DFT results

MACE-MPA-0 (machine-learned potential) run on monoclinic Pb5CdSe6 (space group C2/m, monoclinic) finished: lowest optical phonon frequency at Γ (imaginary shown as negative) = 31.30 cm⁻¹
r2SCAN+D3(BJ) run on monoclinic In2Ga4SeS5 (space group Cm, monoclinic) finished: atomic volume = 23.7 Å^3/atom
hybrid DFT (HSE06) run on tetragonal BeCd2SeTe2 (space group I-4m2, tetragonal) finished: atomic volume = 28.6 Å^3/atom
vdW-DF2 run on tetragonal Y2SnS (space group I41/amd, tetragonal) finished: N(E) within ~0.4 eV of EF = 0.282 states/eV per atom
r2SCAN+SOC run on monoclinic Zr6MoAg (space group C2/m, monoclinic), point defect Re_Mo, 1/4 substitution (remark: doubtful: it includes the strain energy of another functional's geometry) finished: substitution energy E_sub = -0.59 eV
DFT (r2SCAN) run on Sn3TeSe8 (space group R-3m), sheet, 1 layer (remark: doubtful: it includes the strain energy of another functional's geometry) finished: enthalpy of formation = -0.29 eV per atom
PET-OMAD-S (machine-learned potential) run on orthorhombic ZrSeS (space group Imma, orthorhombic) finished: enthalpy of formation = -1.46 eV per atom
MACE-MPA-0 (machine-learned potential) run on Ti8AgAuGa6 (space group I4/mmm) finished: Hill shear modulus = 62.83 GPa, E_VRH = 162.1 GPa, maximum phonon frequency at Γ (simulation cell) = 267.2 cm⁻¹, energy relative to the composition-weighted average of Ti4AuGa3 and Ti4AgGa3 in their P4/mmm forms = -4.365 meV/atom, Poisson's ratio (Voigt–Reuss–Hill average) = 0.289, longitudinal sound speed in the polycrystalline material = 5.450 km/s
r2SCAN+SOC run on cubic Pt7Sn (space group Fm-3m, cubic), point defect v_Pt^0 (next to 12 Pt), 32-atom simulation cell, Pt-rich chemical potentials (remark: doubtful) finished: E_f = 1.28 eV
PET-MAD-S 1.6 (machine-learned potential) run on BaPbF6 (space group R-3) finished: enthalpy of formation = -3.00 eV per atom
rMS-RPBEl run on hexagonal Pd6Ge2As (space group P-62m, hexagonal), (10-10) surface plane, 17.8 Å thick layer finished: work function φ = 4.51 eV
PET-OMat-S (machine-learned potential) run on CuCdGaS3 (space group Cm) (remark: without LO-TO splitting) finished: ω_max(Γ) = 350 cm⁻¹
optPBE-vdW run on orthorhombic YPd4Au3 (space group Pmma, orthorhombic), point defect Cd_Pd (site 1 of 2), 1/16 substitution (remark: doubtful: it includes the strain energy of another functional's geometry) finished: substitution energy E_sub = 0.18 eV
optB88-vdW run on rhombohedral La6RuPt2Pd (space group R3, rhombohedral), point defect H_i^0, 30-atom supercell, elemental reference states (remark: doubtful: it includes the strain energy of another functional's geometry) finished: E_f = -0.46 eV
DFT (r2SCAN) run on tetragonal ordered Sc0.75In0.25N (space group I4/mmm, tetragonal), point defect Sn_In, 1/4 substitution finished: a-axis length = 4.547 angstrom, c-axis lattice parameter = 9.088 angstrom, mean distance between the dopant and its 6 nearest neighbours = 2.243 angstrom, per-atom volume change ΔV/V0 = -0.408 %
DFT (LDA) run on trigonal Sc6Sn2Ge (space group P31m, trigonal) finished: N(E) within ~0.4 eV of EF = 1.363 states/eV per atom
optB88-vdW run on monoclinic Sr6AgIn (space group C2/m, monoclinic), point defect H_i^0, 32-atom supercell, elemental reference states (remark: doubtful: it includes the strain energy of another functional's geometry) finished: E_f = -0.82 eV
DFT-PBEsol run on orthorhombic CsBi2F7 (space group Cmmm, orthorhombic), (100) surface plane, 14.5 Å thick layer finished: calculated direct band gap = 3.575 eV
MACE-MPA-0 (machine-learned potential) run on orthorhombic Sc2ZrO (space group Cmmm, orthorhombic) finished: atomic volume = 17.5 Å^3/atom
DFT-PBEsol run on orthorhombic Fe2Zn2OTe3 (space group P2221, orthorhombic), point defect v_Fe^0, simulation box of 32 atoms finished: mean outward relaxation of the nearest neighbours around the defect = -0.200 angstrom, displacement d_max of the most displaced host atom = 0.340 angstrom
DFT (r2SCAN) run on monoclinic Sc2Pd2Ge3 (space group P21/m, monoclinic), point defect H_i^0, simulation box of 28 atoms finished: N(E) within ~0.4 eV of EF = 0.410 states/eV per atom
DFT-PBEsol run on tetragonal Ti2NbCN2 (space group I4mm, tetragonal), (100) surface plane, 4.6 Å thick layer finished: work function φ = 3.65 eV
MS-PBEl run on hexagonal Yb5Si3 (space group P63/mcm, hexagonal), (10-11) surface plane, 11.9 Å thick layer finished: work function φ = 2.54 eV
r2SCAN+rVV10 run on monoclinic HfZrCoSi2 (space group C2/m, monoclinic), (010) surface plane, 5.8 Å thick layer finished: N(E) within ~0.2 eV of EF = 0.866 states/eV per atom